First-principles data

Calculations on BaBeCa7Mn15P16 (Cm) with r²SCAN yield a bulk modulus of 64 GPa. With r²SCAN, we obtain for Co3Fe4Si (R-3m) a bulk modulus of 199 GPa. With r²SCAN+rVV10, we obtain for RbSb (P212121) a bulk modulus of 15 GPa. Calculations on BiNaSTe (R3m) with r²SCAN+rVV10 yield a bulk modulus of 38 GPa. With r²SCAN, we obtain for CuIrNi40Te32 (Pm) a bulk modulus of 57 GPa. Calculations on YHf3TiRu5 (R3m) with r²SCAN yield a bulk modulus of 186 GPa. With r²SCAN, we obtain for FeGeIrRu (P4/nmm) a bulk modulus of 243 GPa. With r²SCAN, we obtain for NbRu2Sc (F-43m) a bulk modulus of 180 GPa. With r²SCAN, we obtain for HgInS2 (R-3m) a bulk modulus of 66 GPa. With r²SCAN, we obtain for B2LaLuO6 (R-3) a bulk modulus of 138 GPa. With r²SCAN+rVV10, we obtain for 2H-BaNiO3 (P63/mmc) a bulk modulus of 104 GPa. Calculations on Be3MgTe4 (Pmn21) with r²SCAN+rVV10 yield a bulk modulus of 54 GPa. With r²SCAN, we obtain for Nb7C6 (C2/m) a bulk modulus of 258 GPa. Calculations on CuFeO5P (Pnma) with r²SCAN+U yield a bulk modulus of 149 GPa. With r²SCAN+rVV10, we obtain for Hg3Ge23 (Pm-3n) a bulk modulus of 68 GPa. With r²SCAN, we obtain for Al5Ni4S (I4/mmm) a bulk modulus of 47 GPa. With r²SCAN, we obtain for TlMo(PO4)3 (R-3) a bulk modulus of 48 GPa. Calculations on Al3C3Y (P63/mmc) with r²SCAN+rVV10 yield a bulk modulus of 169 GPa. With r²SCAN, we obtain for NaScSi2O6 (C2/c) a bulk modulus of 112 GPa. Calculations on CsPt5InTe2 (P4/mmm) with r²SCAN yield a bulk modulus of 58 GPa. Calculations on CsSc2Te2Th (P4/mmm) with r²SCAN yield a bulk modulus of 41 GPa. Calculations on BaO6Pt2Sr (Pmmn) with r²SCAN yield a bulk modulus of 158 GPa. Calculations on F7Pb2Sb (Cmc21) with r²SCAN yield a bulk modulus of 32 GPa. Calculations on Ba2Cr2LiMg4O24P4Tl (R3) with r²SCAN+rVV10 yield a bulk modulus of 65 GPa. When MgO (cubic, Fm-3m) is measured, the bulk modulus is 160 GPa. With r²SCAN, we obtain for MgO (P63/mmc) a bulk modulus of 165 GPa. With r²SCAN, we obtain for Ho6ScSe8 (Fm-3m) a bulk modulus of 79 GPa. With r²SCAN+rVV10, we obtain for O5Sc2Sr3Te (P4/mmm) a bulk modulus of 92 GPa. Calculations on K2NaO4Sb (P2/c) with r²SCAN yield a bulk modulus of 69 GPa. Calculations on defect chalcopyrite CdAl2Te4 (I-4) with r²SCAN+rVV10 yield a bulk modulus of 33 GPa. Calculations on Pd3S4Sr (Pm-3n) with r²SCAN yield a bulk modulus of 100 GPa. Calculations on AsSbSc3 (P4/nmm) with GGA-PBEsol yield a bulk modulus of 79 GPa. Calculations on N2SnSr2Zn (P4mm) with r²SCAN yield a bulk modulus of 65 GPa.